Calculated properties

At the r2SCAN level, the Ba-Rh-Pt compound Ba2RhPt [P-3m1, No. 164] shows a largest atomic moment of 0.47 μB, a magnetisation of 0.00 T, a size of the spin polarisation at Fermi level of 0.0 % and a lead of parallel spins over the best other order of -7.9 meV per magnetic atom.
At the r2SCAN level, the Hf-Ti-Al compound Hf2Ti5Al13 [Pmmm, No. 47] (remark: the magnetic order is undecided) shows a largest atomic moment of 0.22 μB, a magnetisation of 0.00 T, a size of the spin polarisation at Fermi level of 0.0 % and a lead of parallel spins over the best other order of -1 meV per magnetic atom.